DFT results

| formula | symmetry | case | functional | remark | result |
|---|---|---|---|---|---|
| IrRh4In5 | P4/mmm | - | DFT (r2SCAN) | - | enthalpy of formation -0.44 eV/atom |
| orthorhombic Pb₈Mg₂Te₅SSe₄ | Amm2 | - | SCAN+rVV10 | doubtful: it includes the strain energy of another functional's geometry | energy relative to the composition-weighted average of Pb₄MgS₃Se₂ and Pb₄MgTe₃Se₂ in their I4mm forms 18.99 meV per atom |
| tetragonal ScTi₂PtN | I4/mcm | V_Pt⁰ defect, calculated in a cell of 30 atoms | hybrid DFT (HSE06) | - | electronic density of states near the Fermi level (within about 0.4 eV) 0.322 states/eV per atom |
| trigonal GeC (germanium carbide) | P3m1 | P_C defect (site 4 of 5), substituted fraction x = 1/15 | DFT (r2SCAN) | - | lattice parameter along the a axis 3.271 Å; unit-cell parameter c 13.38 Å; average distance from the dopant site to its 4 nearest neighbors 2.256 Å; relative variation of the volume per atom 3.870 % |
| RhNiCuGa | - | (110) film, about 8 Å thick, with Au for the outermost Cu | DFT (r2SCAN) | - | electron work function 5.11 eV |
| Mn5FeCo4 | P4/mmm | - | PET-OMat-S (machine-learned potential) | - | bulk modulus 168 GPa |
| monoclinic ordered Ga₀.₂₅Al₀.₇₅Sb | Pm | V_Ga⁰ defect, relative to the pure elements, supercell of 32 atoms | DFT (LDA) | doubtful: it includes the strain energy of another functional's geometry | E_f 2.61 eV |
| triclinic Fe₄Pt₅Ni₄ | P1̄ | Fe_Pt⁰ defect (next to 4 Fe and 8 Pt), relative to the pure elements, supercell of 26 atoms | PET-OMat-S (machine-learned potential) | - | E_f 0.13 eV |